[DFT-r2SCAN] hexagonal AlGaV2Ti2C2 in P-6m2: mass density = 5.23 g cm⁻³, energy relative to competing phases = 13 meV/atom, cohesive energy E_c = 5.75 eV/atom, D(E_F) = 0.45 per eV per atom
[DFT-r2SCAN] hexagonal K3B9C19N4 in P-6m2: shear modulus G = 60 GPa, Young's modulus = 147 GPa